## isolated slab with 6 metal-atom layers built from bulk ferroelectric Pca21 HfO₂ in the (001) orientation, polar direction [001], H₂O taken up on top and bottom (2 each per 26 Å² cell), faces identified by the polarization of the freshly cut slab
PBEsol on r2SCAN+rVV10 geometries results
remark: not checked against measurements; the film left that phase as it relaxed, and what it became depends on the search
excess energy per surface area (mean of both faces, relative to the crystal and free H2O at 0 K): -0.316 J/m²
energy relative to the bulk monoclinic (P21/c) phase and free H2O at 0 K: -26.1 meV per cation

## isolated slab with 5 metal-atom layers built from bulk ferroelectric Pca21 ZrO₂ in the (111) orientation, polar axis along c, 3 NH₃ adsorbed on each surface per 46 Å² cell
PBEsol on r2SCAN+rVV10 geometries results
remark: not checked against measurements; includes the effect of the field from its faces' net charge
excess energy per surface area (mean of both faces, relative to the crystal and free NH3 at 0 K): 0.320 J/m²
energy relative to the bulk monoclinic (P21/c) phase and free NH3 at 0 K: 143.7 meV per cation
energy change from the bare film (per NH3 taken up, negative if favorable): -0.925 eV

## isolated slab with 8 metal-atom layers built from bulk ferroelectric Pca21 Hf₀.₅Zr₀.₅O₂ in the (011) orientation, polar axis c, Hf and Zr in alternate planes, with 1 × (3 O replaced by 2 N) on each face per 37 Å² cell
r2SCAN on r2SCAN+rVV10 geometries results
remark: not checked against measurements; includes the effect of the field from its faces' net charge
excess energy per surface area (mean of both faces, relative to the crystal and free NH3 and H2O at 0 K): 3.541 J/m²
energy relative to the bulk monoclinic (P21/c) phase and free NH3 and H2O at 0 K: 1090.1 meV per cation

## a free-standing (0001) film of 2 cation layers cut from wurtzite (P63mc) GaN, 2×2 cell, with 1 × (N³⁻ added on the positive face and N³⁻ taken off on the negative face) per 35 Å² cell, faces named by its polarization as cut
LDA on r2SCAN+rVV10 geometries results
remark: not checked against measurements; the film left that phase as it relaxed, and what it became depends on the search; the phase may yet survive in DFT
excess energy per surface area (mean of both faces, relative to the crystal): 2.448 J/m²
energy relative to the bulk wurtzite (P63mc) phase: 1341.9 meV per cation
vacuum level at the polarization's positive face minus that at its negative face: -0.35 eV